crystal; symmetry; system; functional; E_latt (HSE06+TS) [kJ mol⁻¹]
P4S7; P21/c; scheme: MBD, parts: molecules; HSE06+TS (on r²SCAN+rVV10's structures); 116.0
As1 F5; No. 194; scheme: MBD, parts: molecules; HSE06+TS; 33.2